Computed values

According to ωB97M-V/SMD//B3LYP-D4 with no outer waters, [SrCl(OH)(H₂O)₅](aq) (distorted pentagonal bipyramidal, singlet) has a Wiberg index for the strontium–chlorine bond of 0.13, a lowest Sr–H2O bond order (Wiberg) of 0.04, a highest Wiberg bond index (WBI) between Sr and a coordinated water molecule of 0.05 and a Sr–OH Wiberg bond index of 0.04.
According to ωB97M-V/SMD//B3LYP-D4 with no outer waters, aqueous [SrCl(H2O)7]⁺ (square antiprismatic, singlet) has a Wiberg index for the strontium–chlorine bond of 0.09, a lowest Sr–H2O bond order (Wiberg) of 0.04 and a highest Wiberg bond index (WBI) between Sr and a coordinated water molecule of 0.05.